compound; space group; theory; ΔEf [eV/atom]
NaSbN2; R-3m, No. 166; r2SCAN meta-GGA; 0.03